CHGNet 0.3.0+D3(BJ) (machine-learned potential) gives rhombohedral In$_2$Ga$_5$PSb$_6$ (R3m, #160) (uniaxial [0001] strain of +2.4%) (remark: doubtful: it relaxed to a cell whose proportions differ from the given one's by over 8%) a volume of 28.2 Å³ per atom.
SevenNet-l3i5 (machine-learned potential) predicts that rhombohedral HfVCSi (R3m, #160) has a volume of 13.5 Å³ per atom.